Calculated properties

compound	system	functional	E<sub>sol</sub>(Al_B) [eV]	heat of solution of aluminum on the boron sublattice at the solubility limit [eV]	Al_B defect relaxation volume ΔV<sub>rel</sub> [Å3]
ReB2-type MnB<sub>2</sub>	dilute Al impurity	r²SCAN	3.17	3.36	10.0